Computed values

DFT-PBE gives KSnAs (#186) a density of 3.95 g cm⁻³, an energy above the convex hull of competing phases of -40 meV/atom and a cohesive energy (E_coh) of 2.74 eV per atom.
DFT-r2SCAN gives MgAl2C2 (#194) a density of 2.77 g cm⁻³, an energy above the convex hull of competing phases of 344 meV/atom and a cohesive energy (E_coh) of 4.67 eV per atom.
DFT-PBE gives lanthanum dodecaboride (#225) a density of 4.02 g cm⁻³, an energy above the convex hull of competing phases of 121 meV/atom, a cohesive energy (E_coh) of 6.28 eV per atom and an electronic DOS g(EF) of 0.09 per eV per atom.
DFT-r2SCAN predicts that LuHf2TaO8 (#3) has a density of 9.40 g cm⁻³, an energy above the convex hull of competing phases of 51 meV/atom and a cohesive energy (E_coh) of 7.59 eV per atom.
r2SCAN+rVV10 gives K2CoIO6 (#139) a density of 4.93 g cm⁻³, an energy above the convex hull of competing phases of 128 meV/atom and a cohesive energy (E_coh) of 3.65 eV per atom.
r2SCAN+rVV10 gives Y3Bi4O8Cl5 (#99) a density of 6.85 g cm⁻³ and a cohesive energy (E_coh) of 5.05 eV per atom.
DFT-r2SCAN predicts that KY5Ag4O10 (#164) has a density of 5.45 g cm⁻³, an energy above the convex hull of competing phases of 2 meV/atom and a cohesive energy (E_coh) of 5.65 eV per atom.
DFT-r2SCAN predicts that C11b tungsten disilicide has a density of 9.90 g cm⁻³, a cohesive energy (E_coh) of 6.08 eV per atom and an electronic DOS g(EF) of 0.06 per eV per atom. Measurements on it find a density of 9870 kg/m³ (C11b).